We ran hybrid DFT (HSE06) on substitutional calcium in diamond (carbon) (atoms exchanged with reservoirs of the pure elements) (remark: not converged with the cell's size; not checked against measurements) and found that its formation energy E$_{f}$ of the defect with charge -2 for a Fermi level at the top of the valence band is 22.94 eV.

When an interstitial copper atom in 1T-hafnium disulfide (best-case growth conditions for incorporation, μ_Cu = 0 eV with the elemental standard state as zero) is calculated with r²SCAN+rVV10 with HSE06 band edges + a hydrogenic model with r²SCAN's band mass (remark: a lower state may be missing; not checked against measurements), the formation energy E$_{f}$ of the defect with charge 0 for a Fermi level at the top of the valence band is 0.65 eV.

We ran r²SCAN with HSE06 band edges on interstitial Mo in InAl7N8 (Cm) (an ordered alloy, with chemical potentials relative to the elements of -1.07 eV for Mo) (remark: a lower state may be missing; not checked against measurements) and found that its formation energy E$_{f}$ of the defect with charge +1 for a Fermi level at the top of the valence band is 6.21 eV and its formation energy E$_{f}$ of the defect with charge 0 for a Fermi level at the top of the valence band is 10.25 eV.

When interstitial Cu in YAG (Y3Al5O12) (Ia-3d) (in the growth that favours it most, with chemical potentials relative to the elements of 0 eV for Cu) is calculated with r²SCAN with HSE06 band edges (remark: a lower state may be missing; not checked against measurements), the formation energy E$_{f}$ of the defect with charge +2 for a Fermi level at the top of the valence band is -1.25 eV, the formation energy E$_{f}$ of the defect with charge +1 for a Fermi level at the top of the valence band is 0.75 eV, the formation energy E$_{f}$ of the defect with charge -1 for a Fermi level at the top of the valence band is 12.81 eV and the formation energy (E$_{F}$ = E$_{g}$/2) is 3.88 eV.

We ran r²SCAN with HSE06 band edges on an interstitial nitrogen atom in cubic aluminum phosphide (best-case growth conditions for incorporation, μ_N = -1.76 eV with the elemental standard state as zero) (remark: a lower state may be missing; not checked against measurements) and found that its formation energy E$_{f}$ of the defect with charge +2 for a Fermi level at the top of the valence band is 2.68 eV, its formation energy E$_{f}$ of the defect with charge +1 for a Fermi level at the top of the valence band is 2.90 eV, its formation energy E$_{f}$ of the defect with charge 0 for a Fermi level at the top of the valence band is 3.43 eV, its formation energy E$_{f}$ of the defect with charge -1 for a Fermi level at the top of the valence band is 5.11 eV and its formation energy (E$_{F}$ = E$_{g}$/2) is 3.43 eV.

When a calcium-for-carbon substitution in 3C-silicon carbide (dopant-favourable growth limit, (Δμ_Ca, Δμ_C) = (-0.63, -0.03) eV with respect to the elements) is calculated with r²SCAN with HSE06 band edges (remark: not converged with the cell's size; an unsure finite-size correction; not checked against measurements), the formation energy E$_{f}$ of the defect with charge +4 for a Fermi level at the top of the valence band is 5.72 eV and the formation energy E$_{f}$ of the defect with charge +3 for a Fermi level at the top of the valence band is 6.07 eV.

We ran r²SCAN with HSE06 band edges + a polaron self-interaction correction on a niobium-for-indium substitution in ZnInGaO$_{4}$ (indium gallium zinc oxide) (R3m, No. 160) (dopant-favourable growth limit, (Δμ_Nb, Δμ_In) = (-2.75, -0.02) eV with respect to the elements) (remark: not checked against measurements) and found that its formation energy E$_{f}$ of the defect with charge +1 for a Fermi level at the top of the valence band is -1.92 eV.

When interstitial W in zinc-blende GeSi (F-43m) (in the growth that favours it most, with chemical potentials relative to the elements of -0.93 eV for W) is calculated with r²SCAN with HSE06 band edges (remark: a lower state may be missing; the defect may not keep this charge in a larger cell; not checked against measurements), the formation energy E$_{f}$ of the defect with charge +2 for a Fermi level at the top of the valence band is 4.79 eV and the formation energy E$_{f}$ of the defect with charge -1 for a Fermi level at the top of the valence band is 6.25 eV.

When an interstitial chlorine atom in rutile germanium dioxide (best-case growth conditions for incorporation, μ_Cl = -1.2 eV with the elemental standard state as zero) is calculated with r²SCAN with HSE06 band edges (remark: a lower state may be missing; an unsure finite-size correction; not checked against measurements), the formation energy E$_{f}$ of the defect with charge +3 for a Fermi level at the top of the valence band is 4.95 eV.

We ran r²SCAN with HSE06 band edges on As on Be's site in wurtzite BeO (P63mc) (in the growth that favours it most, with chemical potentials relative to the elements of 0 eV for As and -3.85 eV for Be) (remark: not checked against measurements) and found that its formation energy E$_{f}$ of the defect with charge +1 for a Fermi level at the top of the valence band is 1.57 eV, its formation energy E$_{f}$ of the defect with charge 0 for a Fermi level at the top of the valence band is 6.88 eV, its formation energy E$_{f}$ of the defect with charge -1 for a Fermi level at the top of the valence band is 13.00 eV, its formation energy E$_{f}$ of the defect with charge -2 for a Fermi level at the top of the valence band is 20.32 eV and its formation energy (E$_{F}$ = E$_{g}$/2) is 6.35 eV.

We ran r²SCAN with HSE06 band edges on an iron-for-tantalum substitution in anosovite-type tantalum(V) nitride (occupying the 4c position with 6 neighbouring N at an average of 2.08 Å, chemical potentials 0 eV (Fe) and -1.68 eV (Ta) measured from their elemental values) (remark: the defect may not keep this charge in a larger cell; not checked against measurements) and found that its formation energy E$_{f}$ of the defect with charge -4 for a Fermi level at the top of the valence band is 10.92 eV.

When Zr on Si's site in GeSi3 (P-4m2) (an ordered alloy, on the 2g site with 2 Si + 2 Ge neighbours at a mean 2.38 Å, in the growth that favours it most, with chemical potentials relative to the elements of -1.99 eV for Zr and 0 eV for Si) is calculated with r²SCAN with HSE06 band edges (remark: not checked against measurements), the formation energy E$_{f}$ of the defect with charge +1 for a Fermi level at the top of the valence band is 3.94 eV, the formation energy E$_{f}$ of the defect with charge 0 for a Fermi level at the top of the valence band is 3.88 eV, the formation energy E$_{f}$ of the defect with charge -2 for a Fermi level at the top of the valence band is 6.51 eV and the formation energy (E$_{F}$ = E$_{g}$/2) is 3.88 eV.

We ran r²SCAN with HSE06 band edges on a molybdenum-for-tantalum substitution in B-tantalum pentoxide (dopant-favourable growth limit, (Δμ_Mo, Δμ_Ta) = (-1.09, -4.25) eV with respect to the elements) (remark: not checked against measurements) and found that its formation energy E$_{f}$ of the defect with charge +1 for a Fermi level at the top of the valence band is -2.26 eV, its formation energy E$_{f}$ of the defect with charge 0 for a Fermi level at the top of the valence band is 0.78 eV, its formation energy E$_{f}$ of the defect with charge -1 for a Fermi level at the top of the valence band is 4.28 eV, its formation energy E$_{f}$ of the defect with charge -2 for a Fermi level at the top of the valence band is 7.94 eV and its formation energy (E$_{F}$ = E$_{g}$/2) is 0.11 eV.

We ran r²SCAN+rVV10 with HSE06 band edges on Ti on Al's site in AlSb (F-43m) (in the growth that favours it most, with chemical potentials relative to the elements of -0.98 eV for Ti and -0.28 eV for Al) (remark: not checked against measurements) and found that its formation energy E$_{f}$ of the defect with charge +1 for a Fermi level at the top of the valence band is 1.18 eV, its formation energy E$_{f}$ of the defect with charge 0 for a Fermi level at the top of the valence band is 1.69 eV, its formation energy E$_{f}$ of the defect with charge -1 for a Fermi level at the top of the valence band is 2.79 eV and its formation energy (E$_{F}$ = E$_{g}$/2) is 1.69 eV.

We ran r²SCAN with HSE06 band edges on an interstitial tantalum atom in w-indium nitride (at Δμ(Ta) = -3.05 eV vs. the element) (remark: an unsure finite-size correction; a lower state may be missing; not checked against measurements) and found that its formation energy E$_{f}$ of the defect with charge +5 for a Fermi level at the top of the valence band is 0.08 eV and its formation energy (E$_{F}$ = E$_{g}$/2) is 1.77 eV.

When an interstitial iron atom in diamond cubic silicon (Fd-3m, No. 227) (best-case growth conditions for incorporation, μ_Fe = -0.84 eV with the elemental standard state as zero) is calculated with r²SCAN with HSE06 band edges (remark: a lower state may be missing; not converged with the cell's size), the formation energy E$_{f}$ of the defect with charge +2 for a Fermi level at the top of the valence band is 2.15 eV.